DFT results

According to HSE, Co3PtN [Pm-3m] (biaxial ε_∥ = -2%, (001) plane) has a DOS near E_F (about ±0.2 eV) of 0.245 states/eV per atom, a spin polarisation near the Fermi level of -64.65 %, a maximum site-projected spin moment of 2.264 μ_B, an E(ε) − E(0) of -12.02 meV atom⁻¹ and an average in-plane stress (tensile positive) of -6.099 GPa.
According to AM05, Zr2RhGe [P2_1/m] has a DOS near E_F (about ±0.2 eV) of 0.852 states/eV per atom.
At the HSE12s level, MoAl2 [Cmmm] shows a DOS near E_F (about ±0.2 eV) of 0.489 states/eV per atom, a Hill shear modulus of 91.81 GPa, an E_VRH of 230.4 GPa, a VRH Poisson's ratio of 0.255, a polycrystalline P-wave velocity of 7.075 km s⁻¹ and a transverse sound velocity v_t of the polycrystalline aggregate of 4.058 km s⁻¹.
According to DFT-LDA, SrMgRh2Ge2 [P-3m1] (constrained to the CaMgRh2Ge2 lattice) has a DOS near E_F (about ±0.2 eV) of 0.506 states/eV per atom.
According to HSE, TiNb2CN2 [I4/mmm] has a DOS near E_F (about ±0.2 eV) of 0.261 states/eV per atom.
At the GGA-PBEsol level, CaAg2In [Fm-3m] shows a DOS near E_F (about ±0.2 eV) of 0.433 states/eV per atom, a Fermi-surface average of v_F of 8.118 10⁵ m/s, a Hill shear modulus of 20.77 GPa, an E_VRH of 56.33 GPa, an elastic stiffness constant C11 of 80.07 GPa and an elastic stiffness constant C12 of 57.66 GPa.
According to r²SCAN, BaPtInSn2 [Imm2] (+1.6% biaxial strain in the (001) plane) has a DOS near E_F (about ±0.2 eV) of 0.414 states/eV per atom, an E(ε) − E(0) of 3.938 meV atom⁻¹ and an average in-plane stress (tensile positive) of 1.417 GPa.
At the DFT-LDA level, MgMoNi2C [P4/mmm] shows a DOS near E_F (about ±0.2 eV) of 1.046 states/eV per atom, a spin polarisation near the Fermi level of -24.94 % and a maximum site-projected spin moment of 0.522 μ_B.